* CaCuOSe (#129): PBEsol+DMFT long-time d-shell moment in the paramagnet (maximum over sites) 0.005 μ_B, largest equal-time local magnetic moment of any d shell 0.170 μ_B, effective mass enhancement 1.000
* MnGa2Al6 (P-62m), -2% uniaxial strain along [0001]: PBEsol+DMFT long-time d-shell moment in the paramagnet (maximum over sites) 0.336 μ_B, largest equal-time local magnetic moment of any d shell 1.839 μ_B, effective mass enhancement 1.132
* SrCrFeP2 (I-4m2): PBEsol+DMFT long-time d-shell moment in the paramagnet (maximum over sites) 1.480 μ_B, largest equal-time local magnetic moment of any d shell 2.433 μ_B, effective mass enhancement 2.747
* MnTiCl6 (#148), +2.25% shear strain between [11-20] and [0001]: PBEsol+DMFT long-time d-shell moment in the paramagnet (maximum over sites) 4.849 μ_B, largest equal-time local magnetic moment of any d shell 4.865 μ_B
* CaMnSb2 (#129), +3% biaxial strain in the (001) plane, other dimensions held: PBEsol+DMFT long-time d-shell moment in the paramagnet (maximum over sites) 4.686 μ_B, largest equal-time local magnetic moment of any d shell 4.723 μ_B
* Mn2CoIn (F-43m), -1.2% biaxial strain in the (001) plane: PBEsol+DMFT long-time d-shell moment in the paramagnet (maximum over sites) 3.243 μ_B, largest equal-time local magnetic moment of any d shell 3.472 μ_B
* MnB2 (R-3m): PBEsol+DMFT long-time d-shell moment in the paramagnet (maximum over sites) 0.424 μ_B, largest equal-time local magnetic moment of any d shell 1.904 μ_B, effective mass enhancement 1.517
* Mn4Co2PbSi (P-4m2): PBEsol+DMFT long-time d-shell moment in the paramagnet (maximum over sites) 3.062 μ_B, largest equal-time local magnetic moment of any d shell 3.319 μ_B
* Zr2Co3NiSi4 (#115): PBEsol+DMFT long-time d-shell moment in the paramagnet (maximum over sites) 0.355 μ_B, largest equal-time local magnetic moment of any d shell 1.383 μ_B, effective mass enhancement 1.365
* MnCoP (P-62m), on the lattice of MnRhP: PBEsol+DMFT long-time d-shell moment in the paramagnet (maximum over sites) 3.391 μ_B, largest equal-time local magnetic moment of any d shell 3.578 μ_B
* MgMnCu4Zn2 (P4/mmm): PBEsol+DMFT long-time d-shell moment in the paramagnet (maximum over sites) 3.340 μ_B, largest equal-time local magnetic moment of any d shell 3.494 μ_B
* ordered Hf1.5Ti2.5C2SO (#6): PBEsol+DMFT long-time d-shell moment in the paramagnet (maximum over sites) 0.113 μ_B, largest equal-time local magnetic moment of any d shell 1.554 μ_B, effective mass enhancement 1.145
* AgCo4 (I4/m): PBEsol+DMFT long-time d-shell moment in the paramagnet (maximum over sites) 1.003 μ_B, largest equal-time local magnetic moment of any d shell 1.667 μ_B, effective mass enhancement 2.820
* MnFe4Pt3 (#25): PBEsol+DMFT (remark: not the ground state) long-time d-shell moment in the paramagnet (maximum over sites) 2.733 μ_B, largest equal-time local magnetic moment of any d shell 3.184 μ_B
* ordered NiS0.5Se0.5 (#115): PBEsol+DMFT long-time d-shell moment in the paramagnet (maximum over sites) 0.225 μ_B, largest equal-time local magnetic moment of any d shell 1.014 μ_B, effective mass enhancement 1.689
* Ag2FeCuP2O8 (#81), on the lattice of Ag2FeCuAs2O8: PBEsol+DMFT long-time d-shell moment in the paramagnet (maximum over sites) 3.828 μ_B, largest equal-time local magnetic moment of any d shell 3.855 μ_B
* Y2Pd2O5 (#84), on the lattice of Y2Co2O5: PBEsol+DMFT long-time d-shell moment in the paramagnet (maximum over sites) 0.000 μ_B, largest equal-time local magnetic moment of any d shell 0.872 μ_B
* TaW5Mo4 (#123), +3% biaxial strain in the (001) plane, other dimensions held: PBEsol+DMFT long-time d-shell moment in the paramagnet (maximum over sites) 0.000 μ_B, largest equal-time local magnetic moment of any d shell 1.730 μ_B, effective mass enhancement 1.038
* BaLaFeSbO6 (#8): PBEsol+DMFT long-time d-shell moment in the paramagnet (maximum over sites) 3.823 μ_B, largest equal-time local magnetic moment of any d shell 3.848 μ_B
* MnTiMoCo (P4mm): PBEsol+DMFT long-time d-shell moment in the paramagnet (maximum over sites) 1.566 μ_B, largest equal-time local magnetic moment of any d shell 2.454 μ_B, effective mass enhancement 2.683
* ZnCu2O3 (#65): PBEsol+DMFT long-time d-shell moment in the paramagnet (maximum over sites) 0.762 μ_B, largest equal-time local magnetic moment of any d shell 0.911 μ_B
* Sc2CoAs (#38): PBEsol+DMFT long-time d-shell moment in the paramagnet (maximum over sites) 0.275 μ_B, largest equal-time local magnetic moment of any d shell 1.445 μ_B, effective mass enhancement 1.352
* BaCaNi2Si2 (P4mm): PBEsol+DMFT long-time d-shell moment in the paramagnet (maximum over sites) 0.056 μ_B, largest equal-time local magnetic moment of any d shell 0.969 μ_B, effective mass enhancement 1.105
* ordered PbMnS0.5Te1.5 (#12), on the lattice of Pb2Cd2STe3: PBEsol+DMFT long-time d-shell moment in the paramagnet (maximum over sites) 4.861 μ_B, largest equal-time local magnetic moment of any d shell 4.876 μ_B
* TaPdCuIn (#216): PBEsol+DMFT long-time d-shell moment in the paramagnet (maximum over sites) 0.011 μ_B, largest equal-time local magnetic moment of any d shell 0.787 μ_B, effective mass enhancement 1.007
* L12 Fe3Ga, +0.75% uniaxial strain along [111]: PBEsol+DMFT long-time d-shell moment in the paramagnet (maximum over sites) 1.664 μ_B, largest equal-time local magnetic moment of any d shell 2.264 μ_B, effective mass enhancement 4.339
* FeNi2Au (#166): PBEsol+DMFT long-time d-shell moment in the paramagnet (maximum over sites) 2.563 μ_B, largest equal-time local magnetic moment of any d shell 2.779 μ_B
* RuCu2O5 (#107): PBEsol+DMFT long-time d-shell moment in the paramagnet (maximum over sites) 0.829 μ_B, largest equal-time local magnetic moment of any d shell 1.504 μ_B
* K2BiRuO6 (Fm-3m): PBEsol+DMFT long-time d-shell moment in the paramagnet (maximum over sites) 1.322 μ_B, largest equal-time local magnetic moment of any d shell 2.042 μ_B, effective mass enhancement 1.984
* HfTiGe (#129), +1% biaxial strain in the (110) plane: PBEsol+DMFT long-time d-shell moment in the paramagnet (maximum over sites) 0.291 μ_B, largest equal-time local magnetic moment of any d shell 1.657 μ_B, effective mass enhancement 1.236
* CoRhPtNi (#47): PBEsol+DMFT long-time d-shell moment in the paramagnet (maximum over sites) 1.211 μ_B, largest equal-time local magnetic moment of any d shell 1.782 μ_B, effective mass enhancement 2.195
* W2MoVTe8 (#156), +1.5% biaxial strain in the (0001) plane, other dimensions held: PBEsol+DMFT long-time d-shell moment in the paramagnet (maximum over sites) 0.829 μ_B, largest equal-time local magnetic moment of any d shell 2.030 μ_B, effective mass enhancement 1.724